Calculated properties

crystal & system & theory & remark & result \\
\hline
the aqueous cleavage of the Si-O bond of Si(OH)2-O in the ring Si(OH)2O(SiH2O)4 (a cluster model of SiO2) by H3PO4 & 3 further explicit waters, etchant at 1 mol/L, associative path & LC-ωPBE-D3(BJ)/SMD//B3LYP-D4 & this method missed its lab check & overall free-energy barrier ΔG‡ (25 °C, largest climb from the reactants or any earlier minimum) 63.3 kJ/mol; log10(k$_{Eyring}$/s⁻¹) per bond at 25 °C with 1 mol/L etchant 1.7 \\
aqueous oxidation of the Si-Si bond of Si(OH)-Si across the dimer of a nine-atom cage cut from Si(100) and capped with H (a cluster model of silicon) by peracetic acid & 3 more waters included explicitly, 1 mol dm⁻³ etchant, oxidation proceeds stepwise & ωB97M-V/SMD//B3LYP-D4 & this method missed its lab check & overall free-energy barrier ΔG‡ (25 °C, largest climb from the reactants or any earlier minimum) 77.6 kJ/mol; log10(k$_{Eyring}$/s⁻¹) per bond at 25 °C with 1 mol/L etchant -0.8; log10 of the bimolecular Eyring rate constant per bond (L mol⁻¹ s⁻¹, 25 °C, dilute limit) -0.8 \\
the aqueous cleavage of the Si-O bond of SiH(OSiH3)2-OSiH3 (a cluster model of hydrogen silsesquioxane) by water (helped by H3PO4) & 3 further explicit waters, etchant at 1 mol/L, associative path & LC-ωPBE-D3(BJ)/SMD//B3LYP-D4 & this method missed its lab check & overall free-energy barrier ΔG‡ (25 °C, largest climb from the reactants or any earlier minimum) 74.3 kJ/mol; log10(k$_{Eyring}$/s⁻¹) per bond at 25 °C with 1 mol/L etchant -0.2 \\
H$_{3}$PO$_{4}$ attack on a Si(OH)$_{3}$-NHSi(CH$_{3}$)$_{3}$ cluster representing SiCN with Si–N bond rupture in aqueous medium & plus 3 explicit H2O, etchant conc. 1 M, proceeding associatively & ωB97M-V/C-PCM//B3LYP-D4 & this method missed its lab check; ωB97M-V's Si-N barriers are far below those from measured etch rates & overall free-energy barrier ΔG‡ (25 °C, largest climb from the reactants or any earlier minimum) 19.1 kJ/mol; log10(k$_{Eyring}$/s⁻¹) per bond at 25 °C with 1 mol/L etchant 9.4 \\
the aqueous cleavage of the Si-O bond of SiF3-OSi(OH)2F (a cluster model of SiO2) by acid hydrolysis with H3O⁺ & 3 further explicit waters, etchant at 1 mol/L, an alternative to the lowest path found, associative path & ωB97M-V/SMD//B3LYP-D4 & this method missed its lab check; probably too high, as the hydronium must stay beside the bond & overall free-energy barrier ΔG‡ (25 °C, largest climb from the reactants or any earlier minimum) 71.8 kJ/mol \\
In$_{2}$O$_{3}$ etching by aqueous HF$_{2}$⁻ plus NH$_{4}$⁺ (cluster In(OH)$_{2}$(H$_{2}$O)-OIn(OH)$_{2}$(H$_{2}$O), In-O bond broken) & pathway with the new ligand coordinating to the metal first, 3 additional explicit waters, preformed etchant complex at 1 mol/L & LC-ωPBE-D3(BJ)/SMD//B3LYP-D4 & this method missed its lab check; rough, as its top isn't a saddle; the metal has fewer neighbors than in many solids, so may react far more easily than its film; the metal may hold too few waters; ωB97M-V's barriers on metals are below measured ones; forms with a further bridge, which can be much lower, were left out & overall free-energy barrier ΔG‡ (25 °C, largest climb from the reactants or any earlier minimum) 39.8 kJ/mol; log10 of the Eyring rate constant per bond (s⁻¹) at 25 °C and 1 M preassociated etchant 5.8 \\
the aqueous oxidation of the Si-Si bond of SiH2(SiH3)-SiH3 (a cluster model of silicon) by Cl2 & 3 further explicit waters, etchant at 1 mol/L, one-step oxidation & PBE0-D3(BJ)/SMD//B3LYP-D4 & this method missed its lab check & overall free-energy barrier ΔG‡ (25 °C, largest climb from the reactants or any earlier minimum) 86.0 kJ/mol; log10(k$_{Eyring}$/s⁻¹) per bond at 25 °C with 1 mol/L etchant -2.3 \\
aqueous cleavage of the Si-O bond of Si(OH)-O at a corner of the cube Si8O12, whose other corners bear H (a cluster model of SiO2) by HF with H3O⁺ & explicit solvation by 3 extra waters, 1 molar etchant in preassociated form, associative channel & ωB97M-V/SMD//B3LYP-D4 & this method missed its lab check & overall free-energy barrier ΔG‡ (25 °C, largest climb from the reactants or any earlier minimum) 85.3 kJ/mol; log10 of the Eyring rate constant per bond (s⁻¹) at 25 °C and 1 M preassociated etchant -2.1 \\
aqueous Si(OSiH$_{3}$)$_{2}$(OCH$_{3}$)-OSiH$_{3}$ + HF + H$_{3}$O⁺ reaction (Si–O cleavage, SiO$_{2}$ cluster model) & explicit solvation by 3 extra waters, 1 molar etchant in preassociated form, associative channel & r2SCAN-D4/SMD//B3LYP-D4 & this method missed its lab check & overall free-energy barrier ΔG‡ (25 °C, largest climb from the reactants or any earlier minimum) 61.8 kJ/mol; log10 of the Eyring rate constant per bond (s⁻¹) at 25 °C and 1 M preassociated etchant 2.0 \\
aqueous cleavage of the Si-Si bond of SiF-Si across the dimer of a nine-atom cage cut from Si(100) and capped with H (a cluster model of silicon) by water & extra explicit H2O: 3, medium: pure water, mechanism: direct with no adduct & PBE0-D3(BJ)/SMD//B3LYP-D4 & this method missed its lab check; a lower path may exist & overall free-energy barrier ΔG‡ (25 °C, largest climb from the reactants or any earlier minimum) 86.4 kJ/mol; log₁₀(k$_{TST}$/s⁻¹) per bond (pure H₂O, 25 °C) -2.3 \\
aqueous oxidation of the Si-Si bond of Si(OSiH3)3-SiH3 (a cluster model of silicon under its native oxide) by H2O2 & 3 additional explicit water molecules, 1 M etchant, stepwise oxidation, alternative to the lowest pathway found & LC-ωPBE-D3(BJ)/SMD//B3LYP-D4 & this method missed its lab check & overall free-energy barrier ΔG‡ (25 °C, largest climb from the reactants or any earlier minimum) 144.8 kJ/mol \\
the aqueous cleavage of the Ge-Si bond of Ge(SiH3)2(OH)-SiH3 (a cluster model of SiGe) by water & 3 further explicit waters, in pure water, an alternative to the lowest path found, direct path with no adduct & ωB97M-V/SMD//B3LYP-D4 & this method missed its lab check; ωB97M-V's barriers for Ge and SiGe are far above those from measured etch rates & overall free-energy barrier ΔG‡ (25 °C, largest climb from the reactants or any earlier minimum) 166.1 kJ/mol \\
HF-mediated Si–N bond scission in aqueous solution at a SiF-NH vertex of the Si$_{4}$(NH)$_{6}$ cage (silicon nitride cluster model, H on the other vertices) & explicit solvation by 3 further H2O, 1 mol dm⁻³ etchant, associative mechanism as an alternative to the lowest route found & ωB97M-V/SMD//B3LYP-D4 & this method missed its lab check; ωB97M-V's Si-N barriers are far below those from measured etch rates & overall free-energy barrier ΔG‡ (25 °C, largest climb from the reactants or any earlier minimum) 44.5 kJ/mol \\
B–O bond scission by HF(aq) in the B(OH)F-OSi(OH)$_{3}$ cluster model of borosilicate glass & plus 3 explicit H2O, etchant conc. 1 M, proceeding associatively & DLPNO-CCSD(T)/CBS//B3LYP-D4 plus ωB97M-V/SMD solvation & this method missed its lab check & Gibbs free energy barrier at 25 °C (largest rise from the reactants or any preceding minimum, including off-path minima) 45.8 kJ/mol; log10(k$_{Eyring}$/s⁻¹) per bond at 25 °C with 1 mol/L etchant 4.8 \\
Si-Ge bond-breaking step in wet etching of SiGe (modeled by the SiH$_{2}$(OH)-Ge(SiH$_{3}$)$_{3}$ cluster) by liquid water & associative reaction in pure water with 3 more waters included explicitly & ωB97M-V/C-PCM//B3LYP-D4 & this method missed its lab check; ωB97M-V's barriers for Ge and SiGe are far above those from measured etch rates & overall free-energy barrier ΔG‡ (25 °C, largest climb from the reactants or any earlier minimum) 61.1 kJ/mol; log₁₀(k$_{TST}$/s⁻¹) per bond (pure H₂O, 25 °C) 2.1 \\
aqueous cleavage of the Si-O bond of Si(OH)2-O in the ring Si(OH)2O(Si(OH)2O) (a cluster model of strained SiO2) by H3PO4 & plus 3 explicit H2O, etchant conc. 1 M, proceeding associatively & LC-ωPBE-D3(BJ)/SMD//B3LYP-D4 & this method missed its lab check & overall free-energy barrier ΔG‡ (25 °C, largest climb from the reactants or any earlier minimum) 19.3 kJ/mol; log10(k$_{Eyring}$/s⁻¹) per bond at 25 °C with 1 mol/L etchant 9.4 \\
Ga–Sb oxidation by H$_{2}$O$_{2}$(aq) in GaSb modeled as the Ga(OH)$_{2}$(H$_{2}$O)-SbH$_{2}$ cluster & 3 additional explicit water molecules, 1 M etchant, stepwise oxidation, alternative to the lowest pathway found & PBE0-D3(BJ)/SMD//B3LYP-D4 & this method missed its lab check; a closed shell was kept, though an open one is lower; the metal has fewer neighbors than in many solids, so may react far more easily than its film; the metal may hold too few waters; ωB97M-V's barriers on metals are below measured ones & overall free-energy barrier ΔG‡ (25 °C, largest climb from the reactants or any earlier minimum) 98.9 kJ/mol \\
the aqueous cleavage of the Si-H bond of SiHF2-H by OH⁻ & 3 further explicit waters, etchant at 1 mol/L, an alternative to the lowest path found, associative path & ωB97M-V/SMD//B3LYP-D4 & this method missed its lab check; rough, as a constrained structure stands in for a saddle & overall free-energy barrier ΔG‡ (25 °C, largest climb from the reactants or any earlier minimum) 89.8 kJ/mol \\
Si-Si bond oxidation by HOCl in water (silicon cluster model Si(SiH$_{3}$)F$_{2}$-SiH$_{3}$) & 3 more waters included explicitly, 1 mol dm⁻³ etchant, oxidation proceeds stepwise & ωB97M-V/C-PCM//B3LYP-D4 & this method missed its lab check & overall free-energy barrier ΔG‡ (25 °C, largest climb from the reactants or any earlier minimum) 77.6 kJ/mol; log10(k$_{Eyring}$/s⁻¹) per bond at 25 °C with 1 mol/L etchant -0.8 \\
reaction Si(OH)$_{3}$-OZr(OH)$_{3}$ + HF (aqueous Si–O cleavage, Zr silicate cluster model) & explicit solvation by 3 further H2O, 1 mol dm⁻³ etchant, associative mechanism as an alternative to the lowest route found & ωB97M-V/C-PCM//B3LYP-D4 & this method missed its lab check; the metal has fewer neighbors than in many solids, so may react far more easily than its film; the metal may hold too few waters; forms with a further bridge, which can be much lower, were left out & overall free-energy barrier ΔG‡ (25 °C, largest climb from the reactants or any earlier minimum) 61.3 kJ/mol \\
Si–O bond cleavage by aqueous OH⁻ at Si(OH)$_{2}$-O in the Si(OH)$_{2}$O(SiH$_{2}$O) ring (a cluster model of strained SiO$_{2}$) & explicit solvation by 3 further H2O, 1 mol dm⁻³ etchant, associative mechanism as an alternative to the lowest route found & ωB97M-V/SMD//B3LYP-D4 & this method missed its lab check & overall free-energy barrier ΔG‡ (25 °C, largest climb from the reactants or any earlier minimum) 40.8 kJ/mol \\
aqueous-phase reaction GeH(GeH$_{3}$)(SiH$_{3}$)-GeH$_{3}$ + HF$_{2}$⁻ (Ge–Ge cleavage, SiGe cluster model) & 3 extra explicit H2O, [etchant] = 1 M, direct route, no adduct & r2SCAN-D4/SMD//B3LYP-D4 & this method missed its lab check; ωB97M-V's barriers for Ge and SiGe are far above those from measured etch rates & overall free-energy barrier ΔG‡ (25 °C, largest climb from the reactants or any earlier minimum) 149.9 kJ/mol; log10(k$_{Eyring}$/s⁻¹) per bond at 25 °C with 1 mol/L etchant -13.5 \\
In–As oxidation by H$_{2}$O$_{2}$(aq) in InAs modeled as the In(OH)$_{2}$(H$_{2}$O)-AsH$_{2}$ cluster & 3 additional explicit water molecules, 1 M etchant, stepwise oxidation, alternative to the lowest pathway found & ωB97M-V/SMD//B3LYP-D4 & this method missed its lab check; probably too high, as this functional overestimates saddles with a long O-O bond; the metal has fewer neighbors than in many solids, so may react far more easily than its film; the metal may hold too few waters; ωB97M-V's barriers on metals are below measured ones & overall free-energy barrier ΔG‡ (25 °C, largest climb from the reactants or any earlier minimum) 128.9 kJ/mol \\
aqueous cleavage of the Sb-O bond of Sb(OH)2-OSb(OH)2 (a cluster model of the native oxide of a III-V compound of Sb) by water & associative reaction in pure water with 3 more waters included explicitly & r2SCAN-D4/SMD//B3LYP-D4 & this method missed its lab check & overall free-energy barrier ΔG‡ (25 °C, largest climb from the reactants or any earlier minimum) 51.2 kJ/mol; log₁₀(k$_{TST}$/s⁻¹) per bond (pure H₂O, 25 °C) 3.8 \\
splitting of the Si-H bond of the SiGe model compound Si(GeH$_{3}$)$_{2}$F-H by the F⁻ anion in water & plus 3 explicit H2O, etchant conc. 1 M, proceeding associatively & LC-ωPBE-D3(BJ)/SMD//B3LYP-D4 & this method missed its lab check & overall free-energy barrier ΔG‡ (25 °C, largest climb from the reactants or any earlier minimum) 104.7 kJ/mol; log10(k$_{Eyring}$/s⁻¹) per bond at 25 °C with 1 mol/L etchant -5.6 \\
the aqueous cleavage of the Si-O bond of Si(OH)3-OSiH3 (a cluster model of SiO2) by HF2⁻ & no further explicit waters, etchant at 1 mol/L, associative path & ωB97M-V/C-PCM//B3LYP-D4 & this method missed its lab check; with so few waters the separated reactants lie too high, so the etchant seems too reactive & overall free-energy barrier ΔG‡ (25 °C, largest climb from the reactants or any earlier minimum) 38.4 kJ/mol; log10(k$_{Eyring}$/s⁻¹) per bond at 25 °C with 1 mol/L etchant 6.1 \\
hydrolytic Si–N scission by the acid H$_{3}$O⁺(aq) in a Si(NH$_{2}$)$_{3}$-NHSi(NH$_{2}$)$_{3}$ cluster representing silicon nitride & plus 3 explicit H2O, etchant conc. 1 M, proceeding associatively & r2SCAN-D4/SMD//B3LYP-D4 & this method missed its lab check; probably overstates the barrier, as another protonated group would leave first; another path, with a much lower barrier, may be taken instead; ωB97M-V's Si-N barriers are far below those from measured etch rates & overall free-energy barrier ΔG‡ (25 °C, largest climb from the reactants or any earlier minimum) 51.2 kJ/mol; log10(k$_{Eyring}$/s⁻¹) per bond at 25 °C with 1 mol/L etchant 3.8 \\
Si–H bond cleavage in Si(OH)F$_{2}$-H by HF in aqueous solution & explicit solvation by 3 further H2O, 1 mol dm⁻³ etchant, associative mechanism as an alternative to the lowest route found & PBE0-D3(BJ)/SMD//B3LYP-D4 & this method missed its lab check & overall free-energy barrier ΔG‡ (25 °C, largest climb from the reactants or any earlier minimum) 64.7 kJ/mol \\
the aqueous cleavage of the Si-Ge bond of SiH(SiH3)2-GeH3 (a cluster model of SiGe) by OH⁻ & 3 further explicit waters, etchant at 1 mol/L, an alternative to the lowest path found, direct path with no adduct & PBE0-D3(BJ)/SMD//B3LYP-D4 & this method missed its lab check; ωB97M-V's barriers for Ge and SiGe are far above those from measured etch rates & overall free-energy barrier ΔG‡ (25 °C, largest climb from the reactants or any earlier minimum) 68.1 kJ/mol \\
Ge-O bond breaking by F⁻(aq) in GeO$_{2}$ modeled as a GeCl$_{3}$-OGeH$_{3}$ cluster & plus 3 explicit H2O, etchant conc. 1 M, proceeding associatively & PBE0-D3(BJ)/SMD//B3LYP-D4 & this method missed its lab check; rough, as its top isn't a saddle & overall free-energy barrier ΔG‡ (25 °C, largest climb from the reactants or any earlier minimum) 45.9 kJ/mol; log10(k$_{Eyring}$/s⁻¹) per bond at 25 °C with 1 mol/L etchant 4.7 \\
aqueous cleavage of the Si-O bond of SiH(SiH3)2-OH (a cluster model of silicon) by HF with H3O⁺ & explicit solvation by 3 extra waters, 1 molar etchant in preassociated form, associative channel & LC-ωPBE-D3(BJ)/SMD//B3LYP-D4 & this method missed its lab check & overall free-energy barrier ΔG‡ (25 °C, largest climb from the reactants or any earlier minimum) 43.1 kJ/mol; log10 of the Eyring rate constant per bond (s⁻¹) at 25 °C and 1 M preassociated etchant 5.3 \\
aqueous cleavage of the Ti-N bond of Ti(OOH)(OH)2-NHTi(OH)3 (a cluster model of titanium nitride in peroxide) by HF & 3 additional explicit H₂O, etchant at 1 mol L⁻¹, path starting with binding of the new group at the metal center & ωB97M-V/SMD//B3LYP-D4 & this method missed its lab check; the metal has fewer neighbors than in many solids, so may react far more easily than its film; the metal may hold too few waters; ωB97M-V's barriers on metals are below measured ones; forms with a further bridge, which can be much lower, were left out & overall free-energy barrier ΔG‡ (25 °C, largest climb from the reactants or any earlier minimum) 33.2 kJ/mol; log10(k$_{Eyring}$/s⁻¹) per bond at 25 °C with 1 mol/L etchant 7.0 \\